Simulation summary

Calculations on c-C5H5(a) + O(a) → c-[CCHCHCHCH](a) + OH(a) on Ru(0001) with optB88-vdW//rev-vdW-DF2 (remark: not checked against measurements) yield a reaction energy for separately adsorbed reactants and products of 1.09 eV.
With RPBE//rev-vdW-DF2, we obtain for AlI* + * → Al* + I* on Mo(110), with * a surface site (remark: this method puts whole depositions too far uphill) a reaction energy for separately adsorbed reactants and products of -0.48 eV.
With rev-vdW-DF2, we obtain for the step in which surface-bound Al(N(CH$_{3}$)$_{2}$)2 and Ti(CH$_{3}$)Cl$_{3}$ react to leave Al(N(CH$_{3}$)$_{2}$)2Cl and Ti(CH$_{3}$)Cl$_{2}$ bound to the aluminum-terminated (110) face of gamma-TiAl (remark: this method puts whole depositions too far uphill) a reaction energy for separately adsorbed reactants and products of 0.15 eV.
Calculations on the reaction Ti(N(CH3)2)2(NH2)Cl2* → Ti(N(CH3)2)2(NH2)Cl* + Cl* on N/Ti-terminated TiN(100) with RPBE//rev-vdW-DF2 (remark: this method puts whole depositions too far uphill) yield a reaction energy for separately adsorbed reactants and products of -0.17 eV.